Simulation summary

InAlP2:Zn (P-4m2, 12.5% of Al sites, [Zn] = 1.4×10²¹ cm⁻³), ordered alloy supercell, periodic charge-neutral doping, pristine r2SCAN lattice constants, SOC not included | TASK on r2SCAN geometries (remark: not checked against measurements) | ratio of free-hole concentration to dopant concentration: 1
InSb (F-43m) with Cd on 6.25% of the In sites (9.0×10²⁰ cm⁻³), periodic array of neutral dopants, at the undoped r2SCAN+rVV10 lattice, no spin-orbit coupling | LAK on r2SCAN geometries (remark: not checked against measurements) | ratio of free-hole concentration to dopant concentration: 1
C-doped BP (F-43m, 6.25% of P sites substituted, 2.7×10²¹ cm⁻³), without spin-orbit coupling, periodic arrangement of neutral dopant atoms, undoped bulk r2SCAN cell dimensions | HSE06 on r2SCAN geometries (remark: not checked against measurements) | ratio of free-hole concentration to dopant concentration: 1 | calculated energy gap of the pure host crystal: 1.964 eV
Mg-substituted GaAlAs2 (P-4m2, 3.12% of Ga atoms replaced, dopant density 3.4×10²⁰ cm⁻³), ordered alloy supercell, periodic charge-neutral doping, pristine r2SCAN lattice constants, SOC not included | TASK on r2SCAN geometries (remark: not checked against measurements) | ratio of free-hole concentration to dopant concentration: 1